- bare Ir(111), surface Ir atom (bonded to 9 Ir, and to Cl of the adsorbate; level with the adsorbate-free surface's top heavy atom; one of 3 alike) beside the adsorbed product of the step AlCl3 → AlCl2* + Cl*, coverage 0.98 per nm²: RPBE ΔSCF on r²SCAN+rVV10 geometries (remark: its lab check passed, but had no case like this; the product may have lower forms) core-level Ir 4f7/2 binding energy (from the Fermi level, calibrated to one measured line) 60.43 eV, core-level Ir 4f7/2 binding-energy shift (relative to the substrate's own line) -0.38 eV